Calculated properties

## gaseous S(NEt2)2⁺, doublet, cation of: bis(diethylamido)sulfur
ωB97X-D3(BJ) results
Hirshfeld charge on S: 0.32 e
least positive Hirshfeld charge on one diethylamido ligand: 0.25 e
most positive Hirshfeld charge on one diethylamido ligand: 0.43 e
S Hirshfeld spin population: 0.39
lowest Hirshfeld spin population on one diethylamido ligand: 0.07
highest Hirshfeld spin population on one diethylamido ligand: 0.53